DFT results

Rb2Ag2Zn (Immm), spin-orbit: if heavy by isotropic Eliashberg theory in r2SCAN → superconducting temperature by isotropic Eliashberg theory in r2SCAN, with any correction for spin-orbit coupling 0.2 K
Ag2HgSnTe4 (I-4), temperature: 300 by Boltzmann equation in r2SCAN+rVV10 (remark: without scattering by electrons) → mean lattice thermal conductivity in r2SCAN with dispersion forces at 300 K 0.591 W/(m K), lattice thermal conductivity in its worst direction at 300 K by the Boltzmann equation in r2SCAN 0.54 W/(m K), ratio of the best direction's lattice thermal conductivity to the worst's at 300 K by the Boltzmann equation in r2SCAN 1.15
NbCuO3F (P-1) by r2SCAN+U+rVV10 → shear modulus 47 GPa, Young's modulus 121 GPa
Ti3Mn2O8 (C2/m) by r2SCAN+U, with HSE06's ε∞ → highest vibration at Γ, with the longitudinal shift 758 cm⁻¹, static birefringence 2.96
Ho2GeCl2 (P-3m1) by HSE06 hybrid DFT (remark: 4f levels left out) → calculated band gap 0.52 eV
HgAg2SiSe3S (Pmn21), (010) surface by r2SCAN meta-GGA → ionization energy 5.40 eV
LiPdH (P4/mmm) by r2SCAN meta-GGA → density 6.35 g/cm³, cohesive energy 3.09 eV/atom, states at Fermi level 0.169 per eV per atom
MnNa2S2 (Ibam) by r2SCAN+rVV10 → largest atomic moment 3.94 μB, magnetisation 0.00 T, lead of parallel spins over the best other order -296 meV per magnetic atom